DFT results

- clean NiSi(010) slab (Miller indices referred to the Pnma cell with b shortest), surface Ni atom (bonded to H and 5 Si, and to Si of the adsorbate; 0.1 Å above the adsorbate-free surface's top heavy atom) beside intact adsorbed SiH2(NHtBu)2, surface coverage 0.44 nm⁻²: r2SCAN ΔSCF on r2SCAN+rVV10 geometries (remark: its lab check passed, but had no case like this; the thin slab distorts; the surface is metastable, as it has a lower form) Ni 2p3/2 binding energy shift relative to the substrate peak -0.28 eV, initial-state contribution to the Ni 2p3/2 core-level shift relative to the substrate peak -0.11 eV, final-state relaxation term in BE(Ni 2p3/2) − BE(substrate Ni 2p3/2) -0.17 eV
- hydroxylated α-cristobalite SiO2(101) (single silanols, 4.9 OH/nm²), Ni atom (in H3N2Ni; bonded to 2 N, and to 2 O of the surface) of the adsorbed product of the step O-Ni(acac)* + N2H4 → O-Ni(NHNH2)* + Hacac (earlier: Ni(acac)2 binds at O-H and loses acac as Hacac), surface coverage 0.61 nm⁻²: r2SCAN ΔSCF on r2SCAN+rVV10 geometries (remark: not checked against measurements; the product may have lower forms; less sure, as electrons probably drifted into a level that the hole pulls down; less sure for a transition metal in a compound) core-level Ni 2p3/2 binding-energy shift (relative to Ni bonded to 4 O in gaseous Ni(acac)2) 0.37 eV, final-state (screening) part of the Ni 2p3/2 shift (relative to Ni bonded to 4 O in gaseous Ni(acac)2) 0.27 eV